DFT results

When Cd2HgMg2Te6Zn in Cm, monoclinic is calculated with DFT-PBEsol, the formation energy from the elements is -0.48 eV per atom.

When ordered Sc2Te0.5Se0.5 in Cmcm, orthorhombic is calculated with r²SCAN+SOC (remark: doubtful: it includes the strain energy of another functional's geometry), the formation energy from the elements is -0.96 eV per atom.

When HfN6Y5 in C2/m, monoclinic is calculated with optB88-vdW (remark: doubtful: it includes the strain energy of another functional's geometry), the formation energy from the elements is -2.10 eV per atom.

When Mg9Si5 in P63/m is calculated with MS-PBEl (remark: doubtful: it includes the strain energy of another functional's geometry), the formation energy from the elements is -0.10 eV per atom.

We ran DFT-PBEsol on Ge5S2Se2Te in R3m, rhombohedral and found that its formation energy from the elements is -0.22 eV per atom.

When AgIn4Mg5 in P4/mmm, tetragonal is calculated with DFT (LDA) (remark: doubtful: it includes the strain energy of another functional's geometry), the formation energy from the elements is -0.16 eV per atom.

When a free-standing 2D crystal of S2Zr in R-3m, rhombohedral (1 layer) is calculated with vdW-DF3-opt1, the formation energy from the elements is -1.65 eV per atom.

When AlAu2Pd3 in Cmmm, orthorhombic is calculated with optB88-vdW (remark: doubtful: it includes the strain energy of another functional's geometry), the formation energy from the elements is -0.45 eV per atom.

When CHf3N4Zr2 in I4mm, tetragonal is calculated with hybrid DFT (HSE06) (remark: doubtful: it includes the strain energy of another functional's geometry), the formation energy from the elements is -1.66 eV per atom.

When CrNiPt2 in P4/mmm, tetragonal is calculated with hybrid DFT (HSE06), the formation energy from the elements is -0.38 eV per atom.

We ran r²SCAN+D4+SOC on SrZn11 in I4_1/amd, tetragonal (remark: doubtful: it includes the strain energy of another functional's geometry) and found that its formation energy from the elements is -0.20 eV per atom.

When a free-standing 2D crystal of Hf2Se4Te2Ti in C2/m, monoclinic (1 layer) is calculated with rVV10, the formation energy from the elements is -0.92 eV per atom.

When Bi2CuS4 in C2/m, monoclinic is calculated with DFT (r2SCAN), the formation energy from the elements is -0.33 eV per atom.

When Br2ClY in C2/m, monoclinic is calculated with optPBE-vdW (remark: doubtful: it includes the strain energy of another functional's geometry), the formation energy from the elements is -2.34 eV per atom.

We ran PET-MAD-S 1.6 (machine-learned potential) on Hg2SeTe4Zn3 in R3m, rhombohedral and found that its formation energy from the elements is -0.45 eV per atom.

When Sc8Si in I4/mmm, tetragonal is calculated with MACE-MPA-0 (machine-learned potential), the formation energy from the elements is -0.11 eV per atom.

When La2NiY in Pnma, orthorhombic is calculated with DFT-PBEsol, the formation energy from the elements is -0.17 eV per atom.

When BiPt2Y2 in P4/mbm, tetragonal is calculated with BEEF-vdW (remark: doubtful: it includes the strain energy of another functional's geometry), the formation energy from the elements is -1.06 eV per atom.

Experiment gives SiTa3 (P42/n) a formation enthalpy of -37 kcal/mol, or -0.401 eV/atom (298 K). When SiTa3 in I-4, tetragonal is calculated with hybrid DFT (HSE06) (remark: doubtful: it includes the strain energy of another functional's geometry), the formation energy from the elements is -0.52 eV per atom.

When AuPdTi in I4mm, tetragonal is calculated with r²SCAN+SOC, the formation energy from the elements is -0.66 eV per atom.

We ran PET-OMAD-S (machine-learned potential) on Nb5PdRu6 in Immm, orthorhombic and found that its formation energy from the elements is -0.23 eV per atom.

When P5Tl in Pmc2_1, orthorhombic is calculated with PET-OMat-S (machine-learned potential), the formation energy from the elements is -0.04 eV per atom.

When Ag3Bi2CsRb2 in R-3m, rhombohedral is calculated with DFT (r2SCAN), the formation energy from the elements is -0.35 eV per atom.

When Cu2NiO5Si in C2/m, monoclinic is calculated with DFT (r2SCAN), the formation energy from the elements is -1.56 eV per atom.